DFT results

Within HSE06, an O atom (bonded to 1 N at 1.19 Å; bonded to the added N; 0.9 Å into the amorphous SiO2 from the interface) at an O vacancy with added N (charge +3; 0.6 Å into the amorphous SiO2 from the interface) in a stack of monoclinic HfO<sub>2</sub>(001) slab supported on non-crystalline SiO<sub>2</sub> (remark: one small model of the interface; includes a wider rearrangement of the stack; atoms move off their sites; the atoms were relaxed in a higher electronic state) is found to have an IAO-derived net atomic charge q(O) in the ground state of -0.12 e. Cl_i defect in amorphous In-Ga oxide, cation ratio In:Ga = 1:1 was studied in HSE06 (remark: a learned potential made the glass; not checked against measurements; a lower hop is often missed; one hop doesn't show how mobile it is), where its std. dev. over sites of the minimum single-hop Cl migration energy, charge state -1 equals 0.67 eV. The reaction OH* + EtOH → OEt* + H2O (surface group's replacement) on α-cristobalite SiO2(101) with 4.9 single silanols per nm² (1.63 nm² cell) was studied in HSE06-D3(BJ)//r2SCAN+rVV10, where its vacuum-referenced LUMO level of the slab after the step and desorption of any gaseous product equals -1.17 eV. Within HSE06 ΔSCF on r2SCAN geometries, a Ga atom (with a share of the trapped electrons; neighbours O at 1.94, 1.95 and 1.97 Å; nearest metal Zn at 2.44 Å; 1.47 Å from the defect) at an O vacancy with one H 3.4 Å away (charge -1; as H on metal; the missing O was bonded to 3 In and 1 Ga; the metals nearest to the vacant site are Ga at 1.5 Å, Zn at 1.9 Å, Ga at 2.2 Å, Zn at 3.2 Å and Ga at 3.3 Å) in amorphous InGaZnO4 (remark: not checked against measurements; a learned potential made the glass; metals trap two of the electrons, and in HSE06 such forms are almost never as stable as charge +1; without the cell's charged background, about 0.2 eV higher per unit of positive charge) is found to have a Ga 2p core-level shift (CLS) from the mean Ga binding energy in the pristine film of -0.28 eV. Within r2SCAN+rVV10, the etch step (*N)3Si(NH2) + HF(g) + NH3(g) → (*N)2SiF(NH2) + *NH + NH3(g) (HF breaking the Si-N back bond, with NH3 as the proton's relay) on amorphous Si3N4 with 4.3 NH2 and 4.3 NH per nm² (at the Si that starts bonded to N at 1.73, N at 1.73, N at 1.79 and N at 1.79 Å, whose 1.79 Å bond breaks, 1.16 nm² cell) (remark: its edge-sharing tetrahedra may be unusually reactive; one patch of a glass that a learned potential made; one site of one small amorphous model; other bonds change too; the product has a lower form; the surface is metastable, as it has a lower form) is found to have a zero-point correction ΔE<sub>ZPE</sub> to the energy of reaction from isolated reactants to isolated products of 0.12 eV. Within optB88-vdW//rev-vdW-DF2, MoO(OH)Br<sub>2</sub>* → MoOBr<sub>2</sub>* + OH* on the Mo/Si-terminated tetragonal MoSi<sub>2</sub>(110) surface (remark: the same calculation in rev-vdW-DF2 missed its lab check) is found to have an activation energy from the adsorbed reactant of 0.68 eV. Within PBE0-D3(BJ)//ωB97X-D3(BJ), the gas-phase dissociative electron attachment e⁻ + TeCl(NEt2) → TeCl⁻ + NEt2 (remark: not checked against measurements) is found to have a thermochemical threshold at 0 K of -0.36 eV. An In atom (bonded to 5 O; to 6 O without the defect; 2.57 Å from the defect) at an O vacancy (charge 0; the missing O was bonded to 1 In and 3 Zn; nearest metals Zn at 1.6 Å, Zn at 1.8 Å, Zn at 1.8 Å, In at 2.6 Å and Zn at 3.1 Å) in amorphous indium zinc oxide with an atomic In:Zn ratio of 1:3 was studied in HSE06 on r2SCAN geometries (remark: such values missed their lab check, which had only other elements; a learned potential made the glass), where its ¹¹⁵In quadrupole coupling C_Q (eQV_zz/h) equals 156 MHz. Au<sub>Ga</sub> in monoclinic Ga<sub>2</sub>O<sub>3</sub> (6-coordinate Ga site, mean Ga–O bond length 2.00 Å, spin-only moments 1 μB (charge -1) and 0 μB (charge -2)) was studied in DD-r2SCAN (remark: it has rearranged away from the named sites), where its mass-weighted displacement ΔQ between charge states -1 and -2 equals 14.50 amu^½ Å and its maximum displacement of any atom between the q = -1 and q = -2 geometries equals 0.99 angstrom. Decohesion at a (100) layer of ruthenium atoms substituting for molybdenum in Mo in Im-3m, no. 229 (1 Ru per 4 primitive in-plane unit cells (planar density 2.52 × 10¹⁴ cm⁻²), electrically neutral cell, fracture plane between layers 1.58 Å apart, Ru inside the crystal before fracture) was studied in r2SCAN (remark: r2SCAN probably overstates the clean faces' magnetism), where its Ru Bader charge equals -0.85 e, its closest Ru-Mo contact equals 2.746 angstrom and its sheet-normal dilatation equals -0.02 angstrom. Within transition-state theory with Eckart tunneling on PW6B95-D3(BJ)//ωB97X-D3(BJ), the gas-phase ligand-exchange reaction WO<sub>2</sub>Cl<sub>2</sub> + BBr<sub>3</sub> → WO<sub>2</sub>BrCl + BBr<sub>2</sub>Cl (remark: not checked against measurements) is found to have a common logarithm of the high-pressure limiting rate coefficient in cm³ molecule⁻¹ s⁻¹ at 100 °C of -19.8, a common logarithm of the high-pressure limiting rate coefficient in cm³ molecule⁻¹ s⁻¹ at 200 °C of -18.9, a common logarithm of the high-pressure limiting rate coefficient in cm³ molecule⁻¹ s⁻¹ at 300 °C of -18.3 and a common logarithm of the high-pressure limiting rate coefficient in cm³ molecule⁻¹ s⁻¹ at 400 °C of -17.8. layered hexagonal GaN alloyed with Mg and Mo (12.5% and 4.17% of the cation sublattice, respectively), flat layers imposed (fully relaxed Ga<sub>40</sub>Mg<sub>6</sub>Mo<sub>2</sub>N<sub>48</sub> supercell, one special quasi-random structure) was studied in r2SCAN+rVV10 (remark: not checked against measurements), where its energy relative to the wurtzite-type (B4) structure equals 331.5 meV per formula unit.